According to RPBE ΔSCF on r2SCAN+rVV10 geometries, a Si atom (in C6H18N3Si; bonded to 3 N, and to Co of the surface) of reacted SiH(NMe2)3 (split into C6H18N3Si (on Co and Si) and H (on Co)) on adsorbate-free (111) surface of CoSi2 with Si/Co/Si as its top three atomic layers (adsorbate coverage of 0.91 per nm²) (remark: not checked against measurements; other products may be lower) has a core-level Si 2p3/2 binding-energy shift (relative to Si bonded to H and 3 N in gaseous SiH(NMe2)3, after adding the adsorbate-free surface's work function) of 0.31 eV.
At the PBEsol ΔSCF on r2SCAN+rVV10 geometries level, a Si atom (in Cl4Si2; bonded to Cl and Si, and to 2 O of the surface) of the adsorbed product of the step O-H* + O-Si(SiCl3)Cl2* → (O)2Si(SiCl3)Cl* + HCl (earlier: Si2Cl6 binds at O-H and loses Cl as HCl; SiCl3 = trichlorosilyl) on non-crystalline InGaZnO4 carrying 6.9 OH per nm² of surface (adsorbate coverage of 0.86 per nm²) (remark: not checked against measurements; one small patch, and a learned potential made the glass; the surface is metastable, as it has a lower form; the product may have lower forms) shows a Si 2p3/2 XPS chemical shift referenced to the Si atom bonded to Si and 3 Cl in the free Si2Cl6 molecule of -2.56 eV.